DFT results

r²SCAN gives an O atom (bonded to 3 Ga; 2.58 Å from the defect) at an O vacancy holding two H (charge 0; as two H on metals; the missing O was bonded to 3 Ga; nearest metals Ga at 1.6 Å, Ga at 1.8 Å, Ga at 2.7 Å, Ga at 2.8 Å and Ga at 3.4 Å) in amorphous Ga₂O₃ (a-Ga₂O₃) (remark: not checked against measurements; a learned potential made the glass; with the core hole its sign may differ) an O 1s XPS binding energy shift (initial-state approximation) referenced to the mean of all O sites in the defect-free film of 0.09 eV and an initial-state contribution to the O 1s binding energy shift, referenced to the same atom with no defect present of 0.38 eV. r²SCAN predicts that an O atom (bonded to 1 In and 2 Zn; 2.90 Å from the defect) at an O vacancy holding one H (charge -1; as H on metal; the missing O was bonded to 1 In, 1 Ga and 2 Zn; nearest metals Ga at 1.9 Å, Zn at 2.1 Å, In at 2.3 Å, Ga at 2.4 Å and Zn at 2.5 Å) in amorphous InGaZnO4 (cooled at 270 K/ps) (remark: not checked against measurements; a learned potential made the glass; metals trap two of the electrons, and in HSE06 such forms are almost never as stable as charge +1; without the cell's charged background, about 0.2 eV higher per unit of positive charge; with the core hole its sign may differ) has an O 1s XPS binding energy shift (initial-state approximation) referenced to the mean of all O sites in the defect-free film of -0.25 eV and an initial-state contribution to the O 1s binding energy shift, referenced to the same atom with no defect present of 0.29 eV. r²SCAN gives an O atom (neighbours Ga at 1.85 Å (which has 4 O), Zn at 1.99 Å (5 O), In at 2.19 Å (6 O)) in amorphous In-Ga-Zn oxide (In:Ga:Zn = 2:1:2) (defect-free, quenched sample 3) (remark: not checked against measurements; a learned potential made the glass) an O 1s XPS binding energy shift (initial-state approximation) referenced to the mean of all O sites in the defect-free film of -0.52 eV. r²SCAN predicts that an O atom (bonded to 2 In and 2 Zn; 3.27 Å from the defect) at an O vacancy (charge 0; the missing O was bonded to 2 In and 2 Zn; nearest metals In at 1.5 Å, Zn at 1.9 Å, In at 2.6 Å, Zn at 3.0 Å and Zn at 3.0 Å) in In-Zn-O in the amorphous phase (In:Zn at. ratio 1:2) (remark: not checked against measurements; a learned potential made the glass; with the core hole its sign may differ) has an O 1s XPS binding energy shift (initial-state approximation) referenced to the mean of all O sites in the defect-free film of -0.08 eV and an initial-state contribution to the O 1s binding energy shift, referenced to the same atom with no defect present of 0.07 eV. r²SCAN gives an O atom (bonded to 1 Ga and 2 Zn; 3.12 Å from the defect) at interstitial H (charge -1; as a hydroxyl; nearest metals Zn at 2.5 Å, Zn at 2.6 Å, Zn at 2.7 Å, Zn at 3.0 Å and Zn at 3.0 Å) in amorphous Ga-Zn oxide (Ga:Zn = 1:5) (remark: not checked against measurements; a learned potential made the glass; it may ionize in a larger cell; metals trap two of the electrons, and in HSE06 such forms are almost never as stable as charge +1; without the cell's charged background, about 0.2 eV higher per unit of positive charge; with the core hole its sign may differ) an O 1s XPS binding energy shift (initial-state approximation) referenced to the mean of all O sites in the defect-free film of -0.31 eV and an initial-state contribution to the O 1s binding energy shift, referenced to the same atom with no defect present of -0.04 eV. r²SCAN gives an O atom (bonded to 3 In; 2.84 Å from the defect) at an O vacancy holding two H (charge 0; as two H on metals; the missing O was bonded to 3 In and 1 Zn; nearest metals In at 2.1 Å, In at 2.2 Å, Zn at 2.3 Å, In at 3.1 Å and In at 3.2 Å) in amorphous oxide with a metal composition of In:Ga:Zn = 10:1:1 (remark: not checked against measurements; a learned potential made the glass; with the core hole its sign may differ) an O 1s XPS binding energy shift (initial-state approximation) referenced to the mean of all O sites in the defect-free film of -0.30 eV and an initial-state contribution to the O 1s binding energy shift, referenced to the same atom with no defect present of -0.30 eV. r²SCAN gives an O atom (bonded to 1 In, 1 Ga and 1 Zn; 2.75 Å from the defect) at an O vacancy holding two H (charge +2; as one H on metal and a hydroxyl; the missing O was bonded to 2 Ga and 1 Zn; nearest metals Ga at 1.9 Å, Ga at 2.0 Å, Zn at 2.9 Å, Ga at 3.3 Å and Ga at 3.3 Å) in amorphous In-Ga-Zn oxide (In:Ga:Zn = 1:3:2) (remark: not checked against measurements; a learned potential made the glass; without the cell's charged background, about 0.2 eV higher per unit of positive charge; with the core hole its sign may differ) an O 1s XPS binding energy shift (initial-state approximation) referenced to the mean of all O sites in the defect-free film of 0.41 eV and an initial-state contribution to the O 1s binding energy shift, referenced to the same atom with no defect present of 0.47 eV. r²SCAN predicts that an O atom (bonded to 4 Zn; 3.03 Å from the defect) at interstitial H (charge -1; as H on metal; nearest metals Ga at 1.6 Å, Ga at 2.4 Å, Zn at 2.4 Å, Zn at 2.9 Å and In at 3.2 Å) in amorphous oxide with a metal composition of In:Ga:Zn = 5:1:6 (remark: not checked against measurements; a learned potential made the glass; usually not the lowest form at this charge; without the cell's charged background, about 0.2 eV higher per unit of positive charge; with the core hole its sign may differ) has an O 1s XPS binding energy shift (initial-state approximation) referenced to the mean of all O sites in the defect-free film of -0.44 eV and an initial-state contribution to the O 1s binding energy shift, referenced to the same atom with no defect present of 0.04 eV. r²SCAN gives an O atom (bonded to 2 Ga and 1 Zn; 2.95 Å from the defect) at an O vacancy (charge +2; the missing O was bonded to 1 Ga and 2 Zn; nearest metals Zn at 2.4 Å, Zn at 2.5 Å, Ga at 3.0 Å, Zn at 3.6 Å and Zn at 3.6 Å) in amorphous oxide with a metal composition of In:Ga:Zn = 1:1:2 (remark: not checked against measurements; a learned potential made the glass; without the cell's charged background, about 0.2 eV higher per unit of positive charge; with the core hole its sign may differ) an O 1s XPS binding energy shift (initial-state approximation) referenced to the mean of all O sites in the defect-free film of 0.32 eV and an initial-state contribution to the O 1s binding energy shift, referenced to the same atom with no defect present of 0.26 eV. r²SCAN gives an O atom (of a hydroxyl; neighbours In at 2.17 Å (which has 6 O), In at 2.24 Å (6 O), In at 2.28 Å (6 O); H at 0.988 Å; 0.99 Å from the defect) at interstitial H (charge +1; as a hydroxyl; nearest metals In at 2.3 Å, Ga at 2.6 Å, In at 2.6 Å, In at 2.7 Å and Ga at 2.9 Å) in amorphous In-Ga-Zn oxide (In:Ga:Zn = 2:2:1) (remark: not checked against measurements; a learned potential made the glass; without the cell's charged background, about 0.2 eV higher per unit of positive charge; with the core hole its sign may differ) an O 1s XPS binding energy shift (initial-state approximation) referenced to the mean of all O sites in the defect-free film of 0.56 eV and an initial-state contribution to the O 1s binding energy shift, referenced to the same atom with no defect present of 0.80 eV. r²SCAN gives an O atom (bonded to 1 In and 2 Ga; 3.75 Å from the defect) at an O vacancy (charge 0; the missing O was bonded to 1 In and 2 Ga; nearest metals In at 1.6 Å, Ga at 1.7 Å, Ga at 2.9 Å, In at 3.1 Å and Zn at 3.4 Å) in amorphous In-Ga-Zn oxide (In:Ga:Zn = 1:2:1) (remark: not checked against measurements; a learned potential made the glass; includes a lasting rearrangement of the glass; with the core hole its sign may differ) an O 1s XPS binding energy shift (initial-state approximation) referenced to the mean of all O sites in the defect-free film of 0.24 eV and an initial-state contribution to the O 1s binding energy shift, referenced to the same atom with no defect present of -0.33 eV. r²SCAN gives an O atom (bonded to 2 In and 1 Ga; 1.95 Å from the defect) at interstitial H (charge +1; as a hydroxyl; nearest metals Zn at 2.5 Å, Zn at 2.5 Å, In at 2.7 Å, Zn at 2.7 Å and In at 3.0 Å) in amorphous oxide with a metal composition of In:Ga:Zn = 2:1:3 (remark: not checked against measurements; a learned potential made the glass; without the cell's charged background, about 0.2 eV higher per unit of positive charge; with the core hole its sign may differ) an O 1s XPS binding energy shift (initial-state approximation) referenced to the mean of all O sites in the defect-free film of 0.40 eV and an initial-state contribution to the O 1s binding energy shift, referenced to the same atom with no defect present of -0.08 eV. PBEsol on HSE06 geometries gives the model's only O atom bonded to two Ga, one Al and one Zn in the amorphous InGaZn4O7 in a stack of a-Al₂O₃/a-InGaZn₄O₇ stack (remark: atoms' shifts narrowly missed their lab check; one small model of the interface) an O 1s initial-state CLS with respect to the average line position in the a-InGaZn₄O₇ interior of 0.59 eV. r²SCAN gives an O atom (bonded to 2 In, 1 Ga and 1 Zn; 3.66 Å from the defect) at interstitial H (charge -1; as a hydroxyl; nearest metals Ga at 2.5 Å, In at 2.6 Å, In at 2.7 Å, Ga at 2.8 Å and In at 3.1 Å) in amorphous oxide with a metal composition of In:Ga:Zn = 4:1:1 (remark: not checked against measurements; a learned potential made the glass; metals trap two of the electrons, and in HSE06 such forms are almost never as stable as charge +1; includes a lasting rearrangement of the glass; without the cell's charged background, about 0.2 eV higher per unit of positive charge; with the core hole its sign may differ) an O 1s XPS binding energy shift (initial-state approximation) referenced to the mean of all O sites in the defect-free film of 0.26 eV and an initial-state contribution to the O 1s binding energy shift, referenced to the same atom with no defect present of -0.02 eV. r²SCAN gives an O atom (bonded to 2 In, 1 Ga and 1 Zn; 3.51 Å from the defect) at an O vacancy (charge 0; the missing O was bonded to 3 In and 1 Zn; nearest metals Zn at 1.7 Å, In at 2.1 Å, In at 2.1 Å, In at 2.6 Å and In at 3.5 Å) in amorphous In-Ga-Zn oxide (In:Ga:Zn = 2:1:1) (remark: not checked against measurements; a learned potential made the glass; with the core hole its sign may differ) an O 1s XPS binding energy shift (initial-state approximation) referenced to the mean of all O sites in the defect-free film of 0.56 eV and an initial-state contribution to the O 1s binding energy shift, referenced to the same atom with no defect present of -0.17 eV. r²SCAN predicts that an O atom (bonded to 1 Ga and 3 Zn; 2.90 Å from the defect) at an O vacancy (charge 0; the missing O was bonded to 1 In and 3 Zn; nearest metals Zn at 1.5 Å, Zn at 1.7 Å, In at 1.9 Å, Zn at 2.5 Å and Zn at 3.6 Å) in amorphous In-Ga-Zn oxide (In:Ga:Zn = 1:1:4) (remark: not checked against measurements; a learned potential made the glass; with the core hole its sign may differ) has an O 1s XPS binding energy shift (initial-state approximation) referenced to the mean of all O sites in the defect-free film of 0.07 eV and an initial-state contribution to the O 1s binding energy shift, referenced to the same atom with no defect present of -0.03 eV.